First-principles data

TiTaNiAu (space group P4mm), (110) surface, 4.5 Å film
functional: r2SCAN meta-GGA
D(E) averaged from about 0.2 eV below to about 0.2 eV above E_F: 0.983 states/eV per atom

BaPdSn3, (100) thin film, ca. 10 Å thick
functional: DFT (PBEsol)
remark: doubtful
D(E) averaged from about 0.2 eV below to about 0.2 eV above E_F: 0.453 states/eV per atom

HoAu2 (space group I4/mmm)
functional: PBEsol+U
remark: doubtful
D(E) averaged from about 0.2 eV below to about 0.2 eV above E_F: 0.382 states/eV per atom
mean Fermi speed: 6.394 10⁵ m/s
near-E_F spin polarization: -7.21 %

TiCo3Al2 (space group Cmmm), (010) surface, 12.2 Å film
functional: DFT (PBEsol)
D(E) averaged from about 0.2 eV below to about 0.2 eV above E_F: 0.589 states/eV per atom
largest on-site spin moment: 0.000 μB

Hf3Ti3Ge2Si(10-10) surface (space group P-62m, #189), t_film = 6.0 Å
functional: HSE06 hybrid DFT
D(E) averaged from about 0.2 eV below to about 0.2 eV above E_F: 0.821 states/eV per atom

η-AuSn4(001) surface (space group Ccce, #68), t_film = 6.5 Å
functional: DFT (PBEsol)
remark: doubtful
D(E) averaged from about 0.2 eV below to about 0.2 eV above E_F: 0.547 states/eV per atom

SrZn2AlSi (space group I4mm, #107)
functional: DFT-LDA
D(E) averaged from about 0.2 eV below to about 0.2 eV above E_F: 0.234 states/eV per atom

Mg2Y3Ag(110) surface (space group P4/mmm, #123), t_film = 10.4 Å
functional: HSE06 hybrid DFT
D(E) averaged from about 0.2 eV below to about 0.2 eV above E_F: 0.814 states/eV per atom